Computed values

tetragonal BaMn2Bi2 (No. 139), under 2 GPa by r2SCAN → wavenumber of the lowest-lying optical phonon at the Brillouin zone centre (negative if imaginary) 59.32 1/cm
tetragonal ZrVCu2Ge4 (No. 99) by PET-OMAD-S (machine-learned potential) → C44 85.56 GPa, ν (Hill average) 0.269, polycrystalline longitudinal sound velocity 5.321 km/s, transverse wave speed c_T in a polycrystalline solid 2.989 km/s, elastic Debye temperature θ_D 402.5 K